Formula & Case & Theory & Remark & ΔE vs. wurtzite (B4) [meV per formula unit] \\
\hline
rock salt AlN with Li on 12.5% of the cation sites and Ta on 12.5% of the cation sites & stress-free, one quasi-random Al36Li6Ta6N48 cell & HSE06 on r²SCAN+rVV10 geometries & the same calculation in r2SCAN+rVV10 missed its lab check & 2.1 \\
rs-AlN with 12.5 cation% Mg and 4.17 cation% W & fully relaxed, single Al$_{40}$Mg$_{6}$W$_{2}$N$_{48}$ SQS & r²SCAN+rVV10 & this method missed its lab check & 177.3 \\
zincblende Al$_{0.67}$Sc$_{0.33}$N with 4.17% of the cations replaced by Hf and 4.17% of the anions by C & fully relaxed, single Al$_{30}$Sc$_{16}$Hf$_{2}$C$_{2}$N$_{46}$ SQS & r2SCAN & not checked against measurements & 124.5 \\
Li-Al codoped zincblende ZnO with 25% and 25% of the cations replaced, respectively & fully relaxed, single Zn$_{24}$Li$_{12}$Al$_{12}$O$_{48}$ SQS & r²SCAN+rVV10 & not checked against measurements & 11.1 \\
Mg-Ta codoped zincblende GaN with 16.7% and 8.33% of the cations replaced, respectively & fully relaxed, single Ga$_{36}$Mg$_{8}$Ta$_{4}$N$_{48}$ SQS & PBEsol & not checked against measurements & 74.6 \\
layered hexagonal Zn$_{0.67}$Mg$_{0.33}$O, held flat, with Ga substituted on 4.17% of cation sites and 2.08% of cation sites left vacant for charge compensation & fully relaxed, single Zn$_{29}$Mg$_{16}$Ga$_{2}$O$_{48}$ SQS & HSE06 on r²SCAN+rVV10 geometries & not checked against measurements & 50.8 \\
Li-Ti codoped zincblende GaN with 12.5% and 25% of the cations replaced, respectively & fully relaxed, single Ga$_{30}$Ti$_{12}$Li$_{6}$N$_{48}$ SQS & r²SCAN+rVV10 & not checked against measurements & 87.6 \\
layered hexagonal ZnO, held flat, with Hf substituted on 4.17% of cation sites and 4.17% of cation sites left vacant for charge compensation & fully relaxed, single Zn$_{44}$Hf$_{2}$O$_{48}$ SQS & HSE06 on r²SCAN+rVV10 geometries & not checked against measurements & 88.5 \\
zinc blende AlN with Zn on 12.5% of the cation sites and W on 4.17% of the cation sites & stress-free, one quasi-random Al40Zn6W2N48 cell & r²SCAN+rVV10 & not checked against measurements & 27.3 \\
AlN with dual cation substitution by Zn (16.7%) and Ge (16.7%) in the layered-hexagonal (h-BN-type) phase, layers held planar & fully relaxed, single Al$_{32}$Zn$_{8}$Ge$_{8}$N$_{48}$ SQS & r²SCAN+rVV10 & not checked against measurements & 334.7 \\
Zn-Sn codoped zincblende AlN with 4.17% and 4.17% of the cations replaced, respectively & fully relaxed, single Al$_{44}$Zn$_{2}$Sn$_{2}$N$_{48}$ SQS & PBEsol & not checked against measurements & 46.7 \\
rock salt Al0.67Sc0.33N with Hf on 8.33% of the cation sites and C on 8.33% of the anion sites & stress-free, one quasi-random Al28Sc16Hf4C4N44 cell & r²SCAN+rVV10 & this method missed its lab check & 79.7 \\
GaN with dual cation substitution by Li (12.5%) and Hf (25%) in the layered-hexagonal (h-BN-type) phase, layers held planar & fully relaxed, single Ga$_{30}$Hf$_{12}$Li$_{6}$N$_{48}$ SQS & LDA & not checked against measurements & 133.8 \\
cubic zinc blende Al$_{0.75}$Sc$_{0.25}$N with P replacing 2.08% of the anions & fully relaxed, single Al$_{36}$Sc$_{12}$PN$_{47}$ SQS & r²SCAN+rVV10 & not checked against measurements & 99.6 \\
AlN constrained to the flat-layered hexagonal structure with Y (8.33% of total cations) progressively filling consecutive cation layers stacked along [0001] & fully relaxed Al$_{44}$Y$_{4}$N$_{48}$ supercell & r2SCAN & not checked against measurements & 233.3 \\
ZnO with dual cation substitution by Li (16.7%) and Y (16.7%) in the layered-hexagonal (h-BN-type) phase, layers held planar & fully relaxed, single Zn$_{32}$Li$_{8}$Y$_{8}$O$_{48}$ SQS & r2SCAN & not checked against measurements & 65.3 \\
Ti-doped zinc-blende ZnO (4.17% of cation sites) with 4.17% compensating cation vacancies & fully relaxed, single Zn$_{44}$Ti$_{2}$O$_{48}$ SQS & LDA & not checked against measurements & 15.0 \\
AlN with dual cation substitution by Be (8.33%) and Hf (8.33%) in the layered-hexagonal (h-BN-type) phase, layers held planar & fully relaxed, single Al$_{40}$Be$_{4}$Hf$_{4}$N$_{48}$ SQS & PBEsol & not checked against measurements & 142.5 \\
zinc blende ZnO doped with 16.7% Co on the cation sites & fully relaxed, single Zn$_{40}$Co$_{8}$O$_{48}$ SQS & LDA & not checked against measurements; a structure has almost no gap, so the k-mesh may be too coarse; an electronic state is unsure & -3.2 \\
rock salt GaN with Cr on 16.7% of the cation sites & stress-free, one quasi-random Ga40Cr8N48 cell & PBEsol & the same calculation in r2SCAN+rVV10 missed its lab check; an electronic state is unsure & 532.3 \\